{"formula": "bare NiSi (010) substrate (Pnma axes, b < a, c)", "case": "surface Ni atom (bonded to H and 4 Si, and to Si of the adsorbate; 0.1 Å above the adsorbate-free surface's top heavy atom) beside reacted SiH3Cl (split into SiH3 (on Ni and Si) and Cl (on Si)), coverage 0.89 per nm²", "xc": "RPBE ΔSCF on r²SCAN+rVV10 geometries", "remark": "its lab check passed, but had no case like this; the thin slab distorts; the surface is metastable, as it has a lower form; its calibration, in a metal, may not carry over; other products may be lower", "Ni 2p3/2 core-electron binding energy (CEBE) from EF on a scale anchored to one measured line [eV]": 853.23}
{"formula": "clean (110) surface of NiAl", "case": "surface Ni atom (bonded to 6 Al and 4 Ni, and to O of the adsorbate; 0.1 Å below the adsorbate-free surface's top heavy atom) beside adsorbed atomic O, coverage 1.08 per nm²", "xc": "r²SCAN ΔSCF on r²SCAN+rVV10 geometries", "remark": "its lab check passed, but had no case like this", "Ni 2p3/2 core-electron binding energy (CEBE) from EF on a scale anchored to one measured line [eV]": 852.45, "nickel 2p3/2 core-electron binding energy shift (ΔCEBE) from the same level in the substrate [eV]": -0.42, "Ni 2p3/2 initial-state shift vs. the substrate line [eV]": -0.13, "Ni 2p3/2 core-level shift from the substrate line (final-state part only) [eV]": -0.29}